DFT results

* Gd2Cu(SeO3)4 (P2_1/c, no. 14): r²SCAN+U net magnetic moment 0.68 μB per atom
* C6H8KNO4 (C2/c, no. 15): r²SCAN+rVV10 electron mass (along b) 4.9 m_e
* SrCoTeO6 (C2, no. 5): r²SCAN+U elastic constant (C44) 42.9 GPa, elastic constant (C55) 44.4 GPa, elastic constant (C66) 66.9 GPa, elastic constant (C15) 18.1 GPa, elastic constant (C25) -19.1 GPa, elastic constant (C35) 0.8 GPa
* UCr2Al20 (Fd-3m, no. 227): DFT-r2SCAN states at Fermi level with spin-orbit coupling 0.45 per eV per atom
* LiMn2(P2O7)2 (P1, no. 1): r²SCAN+U net magnetic moment 0.33 μB per atom
* Co6OF11 (Cm): DFT-HSE06 sizes of the largest moments within atomic spheres (Co) 2.87 μB, sizes of the largest moments within atomic spheres (O) 0.36 μB
* RbNaPtS2 (Cmc2_1, no. 36): DFT-r2SCAN nearest neighbours (Pt–S) 2.37 Å, nearest neighbours (Na–S) 2.86 Å, nearest neighbours (Rb–S) 3.20 Å
* La4PtAsS2 (P2/m, no. 10): r²SCAN+rVV10 states at the Fermi level 0.64 per eV per atom